DFT results

r2SCAN predicts that monoclinic FeB3 [P2_1/m, #11] has a largest local moment of 0.59 μB, a magnetization of 0.00 T, a modulus of the electron spin polarization P(E_F) of 0.00 % and a FM stabilisation energy against the most favourable competing order of -36 meV per magnetic atom.
r2SCAN predicts that monoclinic KBaNiIrO6 [C2/m, #12] (remark: the magnetic order is undecided) has a largest local moment of 1.70 μB, a magnetization of 0.00 T and a FM stabilisation energy against the most favourable competing order of -0.9 meV per magnetic atom.
r²SCAN+U predicts that triclinic Cs12Ba6MnMo11O48 [P1, #1] (remark: the magnetic order is undecided) has a largest local moment of 0.82 μB, a magnetization of 0.01 T and a FM stabilisation energy against the most favourable competing order of 0.0 meV per magnetic atom.
r2SCAN predicts that monoclinic YBeVO4 [P2_1/m, #11] has a largest local moment of 1.47 μB, a magnetization of 0.00 T and a FM stabilisation energy against the most favourable competing order of -6 meV per magnetic atom.
r2SCAN gives Li2Mn4GeSbN2 [P4/mmm] a largest local moment of 3.24 μB, a magnetization of 0.00 T, a modulus of the electron spin polarization P(E_F) of 0.00 % and a FM stabilisation energy against the most favourable competing order of -150 meV per magnetic atom.
r2SCAN gives NbPt3 [Pm-3m] (remark: the magnetic order is undecided) a largest local moment of 0.61 μB, a magnetization of 0.00 T, a modulus of the electron spin polarization P(E_F) of 0.00 % and a FM stabilisation energy against the most favourable competing order of -3 meV per magnetic atom.
r2SCAN predicts that monoclinic CeFeC2 [Cc, #9] has a largest local moment of 1.45 μB and a magnetization of 0.00 T.
r²SCAN+U gives monoclinic Mo2O5 [C2/c, #15] a largest local moment of 1.51 μB and a FM stabilisation energy against the most favourable competing order of -1 meV per magnetic atom.
r²SCAN+U predicts that CoCO3 [R-3c] has a largest local moment of 2.64 μB, a magnetization of 0.00 T and a FM stabilisation energy against the most favourable competing order of -6 meV per magnetic atom. Measurements on it find a saturation magnetisation of 0.0603 T (in the basal plane, spontaneous weak ferromagnetic moment of canted antiferromagnet, not sublattice saturation).
r2SCAN gives NbCr4Al8 [I4/mmm] a largest local moment of 2.54 μB, a magnetization of 0.00 T, a modulus of the electron spin polarization P(E_F) of 0.00 % and a FM stabilisation energy against the most favourable competing order of -229 meV per magnetic atom.
r²SCAN+U gives monoclinic SrCoO2F [P2_1, #4] a largest local moment of 2.68 μB, a magnetization of 0.00 T and a FM stabilisation energy against the most favourable competing order of -126 meV per magnetic atom.
r²SCAN+rVV10 predicts that monoclinic Mn2Rh2S5 [C2/m, #12] (remark: the magnetic order is undecided) has a largest local moment of 4.27 μB, a magnetization of 0.00 T, a modulus of the electron spin polarization P(E_F) of 0.00 % and a FM stabilisation energy against the most favourable competing order of -60 meV per magnetic atom.